crystal; space group; case; theory; remark; result
Nb2TiMo; P4/mmm; -; GGA-PBEsol; without LO-TO splitting; highest zone-center phonon 255 cm⁻¹
TiMnCoGa; F-43m; (001)-plane biaxial strain: -1.6%; AM05; -; magnetic moment 0.2 μB per atom
Ca3Cu2O4Cl2; I4/mmm; +2% biaxial strain in the (100) plane; r²SCAN; -; volume 15 Å³ per atom
PbZnS2; P4/mmm; -; SOGGA; -; "elastic constant C13 33.02 GPa; elastic constant C33 151.6 GPa; elastic constant C44 21.90 GPa; Poisson's ratio (Hill average) 0.302; longitudinal speed of sound in a polycrystal 4.125 km/s; transverse speed of sound in a polycrystal 2.197 km/s"
Sn6Pb5Si5; P3m1; with the lattice vectors of Sn6Ge5Si5; HSE; -; calculated band gap 0.0 eV
Hf2VS2Se4; P-3m1; +1.6% strain along the [0001] axis, no transverse cell relaxation; HSE06+D3(BJ); -; "largest spin moment on one atom 1.317 μB; energy relative to the unstrained cell 0.900 meV/atom; uniaxial stress, positive in tension 0.815 GPa"
WCo4Au4; Cm; with the lattice vectors of WCo4Rh4; HSE; -; "density of states within about 0.2 eV of the Fermi level 0.288 states/eV per atom; spin polarisation near the Fermi level 18.18 %; largest spin moment on one atom 1.984 μB"
ordered K0.6Na0.4Br; I4/mmm; -; MACE-MPA-0 (machine-learned potential); -; "shear modulus (Hill average) 8.34 GPa; Young's modulus (Hill average) 21.31 GPa; elastic constant C11 26.03 GPa; elastic constant C12 13.06 GPa; elastic constant C13 8.11 GPa; elastic constant C33 33.00 GPa"